Simulation summary

1. C₂Mg (space group P4₂/mnm), As atom occupying a Mg lattice site, sublattice concentration 1/16: optB88-vdW (remark: doubtful: the cell's symmetry or starting geometry may have kept it from a lower structure) calculated widest band gap in the vicinity of the Fermi level 0.846 eV, calculated HOMO-LUMO energy gap ΔE_HL 0.454 eV
2. AlI₄Tl (space group P2₁/c): PBEsol calculated widest band gap in the vicinity of the Fermi level 3.295 eV, calculated HOMO-LUMO energy gap ΔE_HL 3.295 eV
3. wurtzite BeO (space group P6₃mc), Ru atom occupying a Be lattice site, dopant: Ru, 12.5%: DD-r2SCANH (remark: doubtful) calculated widest band gap in the vicinity of the Fermi level 5.520 eV; vs observed: undoped BeO (P63mc): band gap = 10.4 eV
4. HfSe₆Sn₂ (space group R-3): HSE12 calculated widest band gap in the vicinity of the Fermi level 1.173 eV, calculated HOMO-LUMO energy gap ΔE_HL 1.173 eV
5. La₂O₇Zr₂ pyrochlore: r2SCAN calculated widest band gap in the vicinity of the Fermi level 4.560 eV, calculated HOMO-LUMO energy gap ΔE_HL 4.560 eV
6. C₃Mg₂ (space group Pnnm), Y atom occupying a Mg lattice site, sublattice concentration 1/16: LAK calculated widest band gap in the vicinity of the Fermi level 1.952 eV, calculated HOMO-LUMO energy gap ΔE_HL 0.000 eV
7. ordered Mg₀.₂₅Zn₀.₇₅S₀.₂₅Te₀.₇₅ (space group Amm2), Se atom occupying a S lattice site, sublattice concentration 1/4: LDA calculated widest band gap in the vicinity of the Fermi level 0.520 eV, calculated HOMO-LUMO energy gap ΔE_HL 0.520 eV
8. AgCl₆Li₂Mn (space group P1), Se atom occupying a Cl lattice site (site 5 of 6), dopant: Se, 5.56%: PBEsol (remark: doubtful) calculated widest band gap in the vicinity of the Fermi level 0.473 eV
9. rhombohedral BiFeO₃ (space group R3c), Lu atom occupying a Bi lattice site, sublattice concentration 1/8: HSE06 calculated widest band gap in the vicinity of the Fermi level 3.373 eV, calculated HOMO-LUMO energy gap ΔE_HL 3.373 eV, total spin moment m_s of the cell 0.000 μ_B, maximum spin magnetic moment on a single atom 4.091 μ_B
10. Ba₆S₈Zr (space group Fm-3m), As atom occupying a S lattice site (5-fold site), sublattice concentration 1/16: LDA calculated widest band gap in the vicinity of the Fermi level 1.250 eV, calculated HOMO-LUMO energy gap ΔE_HL 0.000 eV
11. Ca₄IrO₆ (space group R-3c), P atom occupying an O lattice site, dopant: P, 8.33%: HSE06 calculated widest band gap in the vicinity of the Fermi level 1.218 eV, calculated HOMO-LUMO energy gap ΔE_HL 1.028 eV, total spin moment m_s of the cell 1 μ_B, maximum spin magnetic moment on a single atom 0.264 μ_B
12. Al₃AsIn₃P₅ (space group Pmm2), neutral P monovacancy (site 3 of 5), 24 atoms per supercell: HSE06 calculated widest band gap in the vicinity of the Fermi level 0.788 eV, calculated HOMO-LUMO energy gap ΔE_HL 0.000 eV
13. BrI₂NbO (space group C2): HSE06+D3(BJ) calculated widest band gap in the vicinity of the Fermi level 1.837 eV, calculated HOMO-LUMO energy gap ΔE_HL 1.837 eV
14. HMgN (space group Ama2), P atom occupying a N lattice site, sublattice concentration 1/16: HSE06 calculated widest band gap in the vicinity of the Fermi level 3.493 eV, calculated HOMO-LUMO energy gap ΔE_HL 3.493 eV
15. AgF₄K (space group I4/mcm), neutral Ag self-interstitial, 24 atoms per supercell: PBEsol calculated widest band gap in the vicinity of the Fermi level 2.791 eV, calculated HOMO-LUMO energy gap ΔE_HL 0.000 eV
16. MgS₃Zn₂ (space group P31m): DD-RSH-CAM calculated widest band gap in the vicinity of the Fermi level 4.395 eV, calculated HOMO-LUMO energy gap ΔE_HL 4.395 eV
17. ordered Sc₀.₁₂₅In₀.₈₇₅N (space group C2/m), neutral Li at an interstitial site, 32 atoms per supercell: PBEsol calculated widest band gap in the vicinity of the Fermi level 0.374 eV, calculated HOMO-LUMO energy gap ΔE_HL 0.000 eV
18. anatase TiO2 (space group I41/amd), under -1% of biaxial strain in the (001) plane: r2SCAN calculated widest band gap in the vicinity of the Fermi level 2.799 eV, calculated HOMO-LUMO energy gap ΔE_HL 2.799 eV; vs observed: unstrained TiO2 (anatase, I41/amd): band gap = 3.2 eV (bulk value)
19. thortveitite-type Ge₂O₇Sc₂ (space group C2/m): HSEsol calculated widest band gap in the vicinity of the Fermi level 6.250 eV, calculated HOMO-LUMO energy gap ΔE_HL 6.250 eV
20. cinnabar-type CdTe, Au atom occupying a Cd lattice site, sublattice concentration 1/12: r2SCAN calculated widest band gap in the vicinity of the Fermi level 0.654 eV, calculated HOMO-LUMO energy gap ΔE_HL 0.000 eV; vs observed: undoped CdTe (cubic, F-43m): band gap = 1.45 eV
21. La5YO9 (space group P31m), Sr substituting for La (7-fold site), 1 in 10: HSE06 calculated widest band gap in the vicinity of the Fermi level 5.027 eV, calculated HOMO-LUMO energy gap ΔE_HL 0.000 eV, total spin moment m_s of the cell 1 μ_B, maximum spin magnetic moment on a single atom 0.153 μ_B
22. ordered In₀.₇₅Ga₀.₂₅Se₀.₇₅S₀.₂₅ (space group R3m), neutral Se monovacancy (site 1 of 3), 32 atoms per supercell: PBEsol+D3(BJ) calculated widest band gap in the vicinity of the Fermi level 0.369 eV, calculated HOMO-LUMO energy gap ΔE_HL 0.369 eV
23. AlB4P3As2 (space group R3m): HSE06 calculated widest band gap in the vicinity of the Fermi level 0.928 eV, calculated HOMO-LUMO energy gap ΔE_HL 0.928 eV
24. K2TlCl3 (space group Immm), neutral Cl vacancy (site 2 of 2), 30-atom cell: TPSSh calculated widest band gap in the vicinity of the Fermi level 2.927 eV, calculated HOMO-LUMO energy gap ΔE_HL 1.082 eV, total spin moment m_s of the cell 1 μ_B, maximum spin magnetic moment on a single atom 0.103 μ_B